Computed values

## Cs3NaTc2O8 (space group C2/m)
r2SCAN meta-GGA results
average technetium spin moment with its induced spin polarisation included: 1 μB